Calculated properties

- Cd(NH3)2Cl2 (space group C2/m): r²SCAN+rVV10 electron mass (at 29° from [101]) 0.37 m_e, electron mass (across that direction) 0.40 m_e